Formula  Symmetry  Theory  Result  measured
Co14Fe12Ga4Rb  Cmcm  r2SCAN meta-GGA  crystallographic density Dx 7.37 g/cm3; ΔE vs. competing phases 34 meV per atom; cohesive energy 4.53 eV per atom; N(EF) 0.25 per eV per atom  -
Ca2LaBi2OSe5  P3m1  r²SCAN+rVV10  crystallographic density Dx 6.04 g/cm3; ΔE vs. competing phases 149 meV per atom; cohesive energy 4.37 eV per atom; N(EF) 0.42 per eV per atom  -
zinc tin diphosphide  P3m1  r²SCAN+rVV10  crystallographic density Dx 4.99 g/cm3; ΔE vs. competing phases 239 meV per atom; cohesive energy 3.08 eV per atom; N(EF) 0.29 per eV per atom  ZnSnP2 (chalcopyrite, I-42d): density = 4.527 g/cm³ (X-ray)
CsHf3N5Ti  P21/m  r2SCAN meta-GGA  crystallographic density Dx 9.78 g/cm3; cohesive energy 6.44 eV per atom; N(EF) 0.215 per eV per atom  -
O7TiV2  Pa-3  r2SCAN meta-GGA  crystallographic density Dx 2.76 g/cm3; ΔE vs. competing phases -20 meV per atom; cohesive energy 6.14 eV per atom  -
ordered Cd0.5Zn0.5Te0.5Se0.5  R3m  r²SCAN+rVV10  crystallographic density Dx 5.65 g/cm3; cohesive energy 2.70 eV per atom  -
Ir2NaO12Sr3Ta2  R-3  r2SCAN meta-GGA  crystallographic density Dx 8.20 g/cm3; cohesive energy 6.06 eV per atom; N(EF) 0.284 per eV per atom  -
bismuthyl fluoride  Pnma  r²SCAN+D4  crystallographic density Dx 9.40 g/cm3; ΔE vs. competing phases 12 meV per atom  BiOF (E0_1 type, P4/nmm): density = 9.1 g/cm³
Y3Rh8Ga3  Pm-3m  r2SCAN meta-GGA  crystallographic density Dx 8.74 g/cm3; cohesive energy 5.13 eV per atom; N(EF) 0.431 per eV per atom  -
ordered Na4MgIn2Sn0.5Ge0.5Te0.5Se2S5.5  P1  r2SCAN meta-GGA  crystallographic density Dx 3.30 g/cm3; ΔE vs. competing phases 32 meV per atom; cohesive energy 3.37 eV per atom  -
AlGeTe  P63mc  vdW-DF3-opt2  crystallographic density Dx 4.46 g/cm3; ΔE vs. competing phases -30 meV per atom  -
Ta5NbIr4Pt2Al4Sb2  C2  r2SCAN meta-GGA  crystallographic density Dx 12.31 g/cm3; ΔE vs. competing phases 67 meV per atom; cohesive energy 6.53 eV per atom  -
CsHf2N5TiZr  R3m  r²SCAN+rVV10  crystallographic density Dx 8.75 g/cm3; ΔE vs. competing phases 68 meV per atom; cohesive energy 6.59 eV per atom; N(EF) 0.17 per eV per atom  -
Ba4O6Po  R-3c  r2SCAN meta-GGA  crystallographic density Dx 6.69 g/cm3; cohesive energy 4.88 eV per atom  -
MoO48Sn15TaZr7  P1  r2SCAN meta-GGA  crystallographic density Dx 6.55 g/cm3; ΔE vs. competing phases 115 meV per atom; cohesive energy 5.68 eV per atom  -
Ca6In2NF  Fm-3m  r2SCAN meta-GGA  crystallographic density Dx 3.46 g/cm3; ΔE vs. competing phases -6 meV per atom; cohesive energy 3.52 eV per atom; N(EF) 0.64 per eV per atom  -
NiPt2Sb2Sn  P63/mmc  r2SCAN meta-GGA  crystallographic density Dx 11.58 g/cm3; ΔE vs. competing phases 23 meV per atom; cohesive energy 4.51 eV per atom; N(EF) 0.45 per eV per atom  -
CaHgSn  P63mc  r2SCAN meta-GGA  crystallographic density Dx 7.56 g/cm3; ΔE vs. competing phases -44 meV per atom; cohesive energy 2.53 eV per atom; N(EF) 0.12 per eV per atom  -
Be3O4Pb  Ama2  r2SCAN meta-GGA  crystallographic density Dx 5.97 g/cm3; ΔE vs. competing phases 114 meV per atom; cohesive energy 5.61 eV per atom  -
CuGaS2Se2SrZn  P31  r2SCAN meta-GGA  crystallographic density Dx 4.62 g/cm3; ΔE vs. competing phases 54 meV per atom; cohesive energy 3.73 eV per atom  -
CrGa3O6  Amm2  r²SCAN+U  crystallographic density Dx 5.65 g/cm3; ΔE vs. competing phases 13 meV per atom  -
As4Hg7I6Sn  P213  r²SCAN+rVV10  crystallographic density Dx 7.49 g/cm3; ΔE vs. competing phases -18 meV per atom; cohesive energy 1.90 eV per atom  -
CaLuScZrS6  C2  r2SCAN meta-GGA  crystallographic density Dx 3.73 g/cm3; ΔE vs. competing phases -6 meV per atom; cohesive energy 5.56 eV per atom  -
NiRuP2  Pmn21  r2SCAN meta-GGA  crystallographic density Dx 7.01 g/cm3; ΔE vs. competing phases 118 meV per atom; cohesive energy 4.94 eV per atom; N(EF) 0.54 per eV per atom  -